{"formula": "unsupported (101) thin film of polar orthorhombic HfO₂ (space group Pmn21) with a thickness of 6 metal-atom layers", "case": "indices referred to a 3.4 × 5.1 × 3.8 Å cell, clean surfaces, faces labeled by the as-cut polarization", "xc": "one-shot HSE06 on r2SCAN+rVV10 orbitals and geometries", "remark": "not checked against measurements; the film left that phase as it relaxed, and what it became depends on the search; the k-mesh can miss a band edge", "ionisation energy of the positively polarised face [eV]": 8.21, "ionization energy (IE) at the face with negative polarization charge [eV]": 8.21, "χ (P⁺ surface) [eV]": 2.84, "electron affinity E_vac − EC on the side with negative bound polarization charge [eV]": 2.84, "calculated band-gap energy (counting any surface states) [eV]": 5.4}
{"formula": "Pca2_1 Hf₀.₅Zr₀.₅O₂ (111) slab in vacuum (5 cation layers)", "case": "c-axis polarization, plane-by-plane Hf/Zr alternation, top and bottom each with 2 NH in place of O per 45 Å² cell", "xc": "r2SCAN+rVV10", "remark": "not checked against measurements; sensitive to the arrangement of H; the k-mesh can miss a band edge", "ionisation energy of the positively polarised face [eV]": 4.72, "ionization energy (IE) at the face with negative polarization charge [eV]": 6.21, "χ (P⁺ surface) [eV]": 1.59, "electron affinity E_vac − EC on the side with negative bound polarization charge [eV]": 3.07, "calculated band-gap energy (counting any surface states) [eV]": 3.1}
{"formula": "free-standing slab model of the anatase (I41/amd) TiO₂ (112) surface containing 6 cation layers", "case": "H₂O coverage of 4 per 29 Å² on each side", "xc": "r2SCAN+rVV10", "remark": "the same calculation in HSE06 missed its lab check; some molecules are loosely bound and turn easily; sensitive to the arrangement of H; the k-mesh can miss a band edge", "bulk-referenced ionization potential (average of the two surfaces) [eV]": 7.27}
{"formula": "vacuum-separated ZrO₂ (001) slab containing 6 cation planes and constructed from the tetragonal structure (space group P42/nmc)", "case": "indexed with a = 3.6 Å, b = 3.6 Å, c = 5.2 Å, clean slab biaxially strained by -3%", "xc": "r2SCAN+rVV10", "remark": "not checked against measurements; the k-mesh can miss a band edge", "ionization energy averaged over both surfaces [eV]": 7.99, "χ (mean of both faces) [eV]": 3.75, "calculated band-gap energy (counting any surface states) [eV]": 4.2}